Simulation summary

## trigonal zinc gallium aluminum fluoride (ZnGaAlF₆) in P312
r²SCAN results
ab-plane hole mass: 2.0 m_0
hole effective mass along [001]: 1.2 m_0

## tetragonal lanthanum gallium carbide (La₄Ga₂C) in I4/mmm
r²SCAN results
interband contribution to ε2 at 0.5 eV: 22
interband contribution to ε2 at 0.75 eV: 26
interband contribution to ε2 at 1 eV: 29
interband contribution to ε2 at 1.25 eV: 27
interband contribution to ε2 at 1.5 eV: 30
interband contribution to ε2 at 2 eV: 23

## Li2ZnGeSe4 in Pc
r²SCAN results
average Bader charge of Li: 0.88 e
average Bader charge of Zn: 0.83 e
average Bader charge of Ge: 1.09 e
average Bader charge of Se: -0.92 e

## orthorhombic CaLaIr₂Al intermetallic in Imm2
r²SCAN results
shear modulus of elasticity: 39.6 GPa
E: 105 GPa
Poisson's ratio: 0.33
mass density: 9.18 g/cm^3
hydrostatic bulk modulus: 99.4 GPa
elastic anisotropy (universal index): 0.52

## BaMg2AuZn in I4mm
r²SCAN results
C11: 56.6 GPa
C12: 32.2 GPa
C13: 35.7 GPa
C33: 60.3 GPa
C44: 21.8 GPa
C66: 10.3 GPa

## orthorhombic ScCu₅Al₇ intermetallic in Imm2
r²SCAN results
number of electrons in occupied 3d states per Sc atom: 2.1
EF-referenced center of mass of the occupied Sc 3d partial DOS: -1.98 eV
number of electrons in occupied 3d states per Cu atom: 9.7
EF-referenced center of mass of the occupied Cu 3d partial DOS: -4.11 eV
number of electrons in occupied 3p states per Al atom: 2.5
EF-referenced center of mass of the occupied Al 3p partial DOS: -4.20 eV

## tetragonal ZrMnNiAl₅ intermetallic in I4mm
r²SCAN results
worst-axis ρ0λ: 20.8 ×10⁻¹⁶ Ω m²
spin polarisation of the current: 39 %

## monoclinic lead neptunium chloride (Pb₂NpCl₈) in C2/m
r2SCAN+rVV10 results
Np-projected spin moment magnitude from a calculation with spin-orbit coupling: 2.69 μB
spin contribution to the total magnetic moment with SOC: 2.87 μB per formula unit